DFT results

| Crystal | Space group | Case | Functional | eQV_zz/h at the ⁷⁵As nucleus [MHz] | Integrated spin magnetization in the atom's Voronoi volume [electrons] |
|---|---|---|---|---|---|
| zinc-blende GaAs | F-43m, #216 | pair made of a Ga-on-As antisite defect and interstitial H, charge 0, spin 1/2, about Cs symmetry, nucleus: As with 4 Ga at 2.44 to 2.46 Å, 4.11 Å from the atom with the most spin, mean of 2 alike | PBEsol on HSE06 geometries | 11.3 | 0.037 |